Ag1 Cl6 Hf1 Li1 [P-31c] was studied in r2SCAN, where its effective mass of electrons equals 1.30 m₀.
Within r2SCAN+U, Mg1 O6 V1 Y2 [C2/m] is found to have an effective mass of electrons of 5.40 m₀.
Ag1 F4 Zn1 [P2_1/c] was studied in r2SCAN, where its effective mass of electrons equals 12.00 m₀.
Within r2SCAN+rVV10, ordered Cd0.5Zn0.5Te [P3m1] is found to have an effective mass of electrons of 0.12 m₀.
Within r2SCAN, La2 O9 Ti3 [C2/m] is found to have an effective mass of electrons of 0.78 m₀.
Within r2SCAN+rVV10, C19H10ClNO4 [Cc] is found to have an effective mass of electrons of 6.30 m₀.
Within r2SCAN, F7 Hf1 K1 Pd1 [Pnna] is found to have an effective mass of electrons of 50.00 m₀.
C15H11BrO3S [P-1] was studied in r2SCAN+rVV10, where its effective mass of electrons equals 5.60 m₀.
Within r2SCAN, RbCuRuF6 [C2/c] is found to have an effective mass of electrons of 25.00 m₀.
Within r2SCAN+U, LiNiCoF6 [P42nm] is found to have an effective mass of electrons of 36.00 m₀.
Within r2SCAN, Ba1 Mg1 O4 Si1 [P6_3] is found to have an effective mass of electrons of 0.49 m₀.
Within r2SCAN, H3 O8 P1 Rb2 Se1 [Pc] is found to have an effective mass of electrons of 0.70 m₀.
Within r2SCAN+rVV10, La1 Sm2 Te6 Tl3 [C2/m] is found to have an effective mass of electrons of 0.65 m₀.
Within r2SCAN, SrLa2H8 [Immm] is found to have an effective mass of electrons of 1.10 m₀.
tetragonal SrCrO3 [P4/mmm] was studied in HSE06, where its effective mass of electrons equals 0.29 m₀.
Within r2SCAN+rVV10, As1 Mg1 P1 Sr2 [Cmc2_1] is found to have an effective mass of electrons of 0.40 m₀.